Computed values

At the HSE06 hybrid DFT level, the complex formed by Hf-site Zr and Hf-site In in monoclinic hafnium oxide (P21/c) (charge +1, spin 1, about C1 symmetry, nucleus: Zr with 7 O at 2.04 to 2.22 Å, part of the defect, 2.15 Å from the atom with the most spin) (remark: the isotropic part is numerically unsure by about 3 MHz; the isotropic part lacks core polarization) shows an isotropic ⁹¹Zr hyperfine coupling a of 5.18 MHz.

According to PBE0-D3(BJ)//ωB97X-D3(BJ), the gas-phase dissociation Sc(iPr)Cl2 → Sc(iPr)Cl + Cl (remark: not checked against measurements) has a bond dissociation energy at 0 K of 5.30 eV.

At the harmonic transition-state theory on RPBE//rev-vdW-DF2 level, the reaction Ru(dmpd)2* + O* → Ru(CH3C(CH2)CC(CH2)CH3)(dmpd)* + OH* on Ru(10-11) (dmpd: 2,4-dimethylpentadienyl) shows a log10 of the forward rate constant in s⁻¹ (200 °C, per site at unit coverages) of 3.6, a log10 of the forward rate constant in s⁻¹ (300 °C, per site at unit coverages) of 5.3 and a log10 of the forward rate constant in s⁻¹ (400 °C, per site at unit coverages) of 6.5.

At the r2SCAN+rVV10 on r2SCAN geometries level, interstitial Ge in amorphous Si2N2O (charge 0, mean over cells) (remark: not checked against measurements; a learned potential made the glass; a lower path may be missing; the guest binds to a flaw of the glass in some cells) shows a barrier to migrate 10 Å from its lowest site of 3.49 eV.

According to r2SCAN meta-GGA, aluminum arsenide (F-43m) (in compression along [111], other stresses relaxed) has a true compressive stress (at 12% compressive strain) of 16.7 GPa, a true compressive stress (at 14% compressive strain) of 19.3 GPa, a true compressive stress (at 16% compressive strain) of 21.6 GPa and a true compressive stress (at 18% compressive strain) of 23.7 GPa.

At the ωB97M-V/SMD//B3LYP-D4 level, the third transition state in the aqueous cleavage of the Sn-O bond of SnF3-OSi(OH)3 (a cluster model of a silicate of Sn) by HCl (3 further explicit waters, etchant at 1 mol/L, its parts already together, a path on which the metal first binds the new group; at this point: Sn-O breaks) shows a Sn-O Wiberg bond order (bond to the leaving group) of 0.12, an intrinsic atomic orbital charge on the central Sn of 1.94 e and an intrinsic atomic orbital charge on the leaving O of -0.88 e.

At the RPBE//rev-vdW-DF2 level, the reaction TaBr5(g) + 5/3 (CH3)3CNH2(g) → TaN(s) + 5/3 CH3C(CH2)CH3(g) + 1/3 N2(g) + 5 HBr(g) (remark: this method missed its lab check, putting depositions too far uphill) shows an electronic reaction energy of 3.67 eV, a reaction free energy with each gas at 1 bar (200 °C) of 0.09 eV, a reaction free energy with each gas at 1 bar (300 °C) of -0.51 eV and a reaction free energy with each gas at 1 bar (400 °C) of -1.10 eV.

At the HSE06 on r2SCAN+rVV10 geometries level, 2H-phase MoSe2 (P63/mmc) with 2.08% Si-for-Se substitution (dopant concentration 6.7×10²⁰ cm⁻³) (bulk layered crystal, periodic array of neutral dopants, at the undoped r2SCAN+rVV10 lattice, no spin-orbit coupling) (remark: not checked against measurements) shows a calculated band gap of the undoped host of 1.388 eV.